First-principles data

| compound | space group | theory | result |
|---|---|---|---|
| K2Ba(VO)2(P2O7)2 | Cm | r2SCAN+U | theoretical direct band gap 2.57 eV |
| rhombohedral BBO | R-3 | r2SCAN meta-GGA | theoretical direct band gap 5.21 eV |
| monoclinic Be8Se9 | C2/c | HSE06 hybrid DFT | theoretical direct band gap 3.08 eV |
| orthorhombic ordered Hg0.25Zn0.75S | Pmn21 | HSE06 hybrid DFT | theoretical direct band gap 2.41 eV; theoretical E_g (with SOC) 2.41 eV |
| orthorhombic Mg4NiO5 | Ama2 | r2SCAN+U | theoretical direct band gap 3.39 eV |
| CsHf4ON5 | R-3m | r2SCAN+rVV10 | theoretical direct band gap 2.41 eV |
| orthorhombic lithium dimolybdate | Cmc21 | HSE06 hybrid DFT | theoretical direct band gap 2.84 eV; theoretical E_g (with SOC) 2.84 eV |
| Y2Mo3N6 | P63/mcm | HSE06 hybrid DFT | theoretical direct band gap 0.58 eV; theoretical E_g (with SOC) 0.57 eV |
| tetragonal CsMg4Sb3 | P4/mmm | HSE06 hybrid DFT | theoretical direct band gap 1.60 eV; theoretical E_g (with SOC) 1.25 eV |
| trigonal Al2Cr4O9 | P-3c1 | HSE06 hybrid DFT | theoretical direct band gap 4.78 eV; density ρ 4.87 g/cm³; E_compound − E_competing phases 12 meV per atom |
| cubic Cs2NaGdH6 | Fm-3m | HSE06 hybrid DFT | theoretical direct band gap 3.69 eV |
| hexagonal BaPb3O4 | P-62c | HSE06 hybrid DFT | theoretical direct band gap 2.87 eV |
| rhombohedral YBiW2N6 | R3 | HSE06 hybrid DFT | theoretical direct band gap 2.43 eV; theoretical E_g (with SOC) 1.83 eV; density ρ 9.94 g/cm³; E_compound − E_competing phases 262 meV per atom |
| needle-like strontium hafnium selenide | - | HSE06 hybrid DFT | theoretical direct band gap 0.89 eV; theoretical E_g (with SOC) 0.82 eV |
| double perovskite Ba2MgWO6 | Fm-3m | HSE06 hybrid DFT | theoretical direct band gap 4.47 eV; density ρ 7.23 g/cm³; E_compound − E_competing phases -44 meV per atom |
| monoclinic Cu2SiSe3 | Cc | HSE06 hybrid DFT | theoretical direct band gap 1.57 eV; theoretical E_g (with SOC) 1.52 eV |